We ran r2SCAN+rVV10 on the etch step (*Si)(*SiH)2SiH + HCl(g) → (*Si)(*SiH)2SiCl + H2(g) (HCl replacing H) on Si(110), with one H on each top Si atom (1.25 nm² cell) (remark: not checked against measurements) and found that its adsorption energy ΔE_ads of the unreacted species (more negative = more strongly bound) is -0.13 eV, its relative energy of the separated products (separated reactants = 0) is -0.82 eV and its ΔE (separated reactants → adsorbed products) is -0.06 eV.